First-principles data

Crystal; Symmetry; System; Functional; Remark; Result
In6AlAs7; I-4m2; neutral As vacancy (site 2 of 4), 28-atom cell; HSE06+D4; -; calculated electronic gap between occupied and empty levels 0.000 eV
N7Nb6Ta; P-6m2; F atom occupying a N lattice site (FN) (site 2 of 4), 14.3% F; DFT (PBE); -; calculated electronic gap between occupied and empty levels 0.000 eV
AlN4ScY2; R-3m; -; DFT-LDA; -; calculated electronic gap between occupied and empty levels 0.112 eV
GeSi; Pmma; P atom occupying a Si lattice site (PSi), 1 in 16; GFN1-xTB (tight binding); -; calculated electronic gap between occupied and empty levels 0.000 eV
NaNbS2; P63/mmc; Mg substituting for Na, 1 in 8; DFT (PBE); -; "calculated electronic gap between occupied and empty levels 0.000 eV; calculated largest energy gap near the Fermi level 0.257 eV"
CdSb2Sn; I-42d; In atom occupying a Sn lattice site (InSn), under +0.75% of biaxial strain in the (001) plane, 12.5% In; DFT-LDA; -; calculated electronic gap between occupied and empty levels 0.000 eV
AlAs2In4P3; R3m; C atom occupying a P lattice site (CP) (next to 3 Al and 1 In), 16.7% C; DFT (PBEsol); -; calculated electronic gap between occupied and empty levels 0.000 eV
InGaN2; R3m; neutral Ga vacancy, 28-atom cell; DFT (r2SCAN); -; calculated electronic gap between occupied and empty levels 0.394 eV
S2SeSn3; P-3m1; -; DFT-LDA; doubtful: the k-points may have missed a band edge, or a crossing of bands; calculated electronic gap between occupied and empty levels 0.180 eV
GeSb2SeTe3; R3m; under -1.5% of biaxial strain in the (0001) plane (on the ordered crystal's own axes); DFT-LDA; -; calculated electronic gap between occupied and empty levels 0.136 eV
Se8Sn3Ti; P-3m1; Sb atom occupying a Sn lattice site (SbSn) (site 2 of 2), 1 in 9; PBE+D3(BJ); -; calculated electronic gap between occupied and empty levels 0.000 eV
In3As2Sb; P3m1; neutral As-on-Sb antisite, 24-atom cell; hybrid DFT (HSE06); -; calculated electronic gap between occupied and empty levels 0.119 eV
AgAsCa; P31m; -; hybrid DFT (HSE06); doubtful: the step to a band edge, which was taken from another method's bands, may not hold here; calculated electronic gap between occupied and empty levels 0.000 eV
Al3In3P2Sb4; P3m1; -; PBEsol+D3(BJ); -; calculated electronic gap between occupied and empty levels 0.000 eV
half-Heusler ScAuSn; F-43m; Mn substituting for Sc, 1 in 8; DFT (PBE); doubtful: the moment doesn't fit the electron count, so bands are partly filled on this k-mesh; calculated electronic gap between occupied and empty levels 0.000 eV
Zn2SiO4; I-42d; Au substituting for Zn, 1 in 8; HSE06@PBE; -; "calculated electronic gap between occupied and empty levels 1.657 eV; total magnetization of the cell 1 Bohr magnetons; largest atomic spin magnetic moment 0.445 Bohr magnetons"
MgZn2Te3; Imm2; Bi substituting for Zn, 1 in 10; hybrid DFT (HSE06); -; "calculated electronic gap between occupied and empty levels 1.221 eV; total magnetization of the cell 1 Bohr magnetons; largest atomic spin magnetic moment 0.350 Bohr magnetons"
CdHgSeTe; R3m; Au atom occupying a Hg lattice site (AuHg), 1 in 7; PBE+D3; -; calculated electronic gap between occupied and empty levels 0.000 eV
LaN3Y2; P-3m1; C atom occupying a N lattice site (CN) (next to 3 La and 3 Y), 1 in 12; DFT (PBE); -; calculated electronic gap between occupied and empty levels 0.000 eV
BiGe2SbTe5; P3m1; As atom occupying a Te lattice site (AsTe) (next to 3 Bi), 20% As; rev-vdW-DF2; -; calculated electronic gap between occupied and empty levels 0.000 eV
SeSiZr; P4/nmm; -; DFT (PBEsol); -; calculated electronic gap between occupied and empty levels 0.000 eV
SeTe; P2; neutral Se-on-Te antisite defect (SeTe) (next to 1 Se and 1 Te), 24-atom cell; rVV10; -; calculated electronic gap between occupied and empty levels 0.000 eV
SSeW; P-6m2; neutral W vacancy (VW) (next to 6 S), 24-atom cell; DFT (r2SCAN); doubtful: the moment doesn't fit the electron count, so bands are partly filled on this k-mesh; calculated electronic gap between occupied and empty levels 0.000 eV
Hg2S2Te3Zn3; Cm; -; revTPSS; -; calculated electronic gap between occupied and empty levels 0.000 eV